Computed values

Task: estimate the PET-OMat-S (machine-learned potential) result for Rb2MoCl4Br2 [I4/mmm].
Answer: Debye temperature derived from elastic moduli 120.6 K